r²SCAN gives O6Sc3Ti [No. 206] (remark: the magnetic order is undecided) a maximum local magnetic moment of 0.67 Bohr magnetons, a μ0M of 0.10 T and an energy change from FM to the most stable non-FM ordering of 1 meV per magnetic atom.